We ran DFT-r2SCAN on IrHg2Na2O6 (C2/m) and found that its n(Hg 5d) per atom summed over filled states is 9.7, its DOS-weighted average of E − E_VBM over occupied Hg 5d states is -6.28 eV, its n(Ir 5d) per atom summed over filled states is 6.1, its DOS-weighted average of E − E_VBM over occupied Ir 5d states is -4.48 eV, its n(O 2p) per atom summed over filled states is 5.0 and its DOS-weighted average of E − E_VBM over occupied O 2p states is -2.76 eV.

We ran DFT-r2SCAN on InZnMg2 (I4/mmm) and found that its n(Zn 3d) per atom summed over filled states is 10, its E_F-referenced center of mass of the occupied Zn 3d partial DOS is -7.52 eV, its n(In 5s) per atom summed over filled states is 1.7, its E_F-referenced center of mass of the occupied In 5s partial DOS is -5.85 eV, its n(In 5p) per atom summed over filled states is 3.5 and its E_F-referenced center of mass of the occupied In 5p partial DOS is -2.91 eV.

We ran DFT-r2SCAN on Pt3La2 (Cmce) and found that its n(La 5d) per atom summed over filled states is 2.1, its E_F-referenced center of mass of the occupied La 5d partial DOS is -3.03 eV, its n(La 4f) per atom summed over filled states is 0.2, its E_F-referenced center of mass of the occupied La 4f partial DOS is -2.66 eV, its n(Pt 5d) per atom summed over filled states is 8.9 and its E_F-referenced center of mass of the occupied Pt 5d partial DOS is -3.53 eV.

When InRu2Y2 (Immm) is calculated with DFT-r2SCAN, the n(Y 4d) per atom summed over filled states is 1.9, the E_F-referenced center of mass of the occupied Y 4d partial DOS is -2.01 eV, the n(Ru 4d) per atom summed over filled states is 7.5, the E_F-referenced center of mass of the occupied Ru 4d partial DOS is -1.97 eV, the n(In 5s) per atom summed over filled states is 1.1 and the E_F-referenced center of mass of the occupied In 5s partial DOS is -6.17 eV.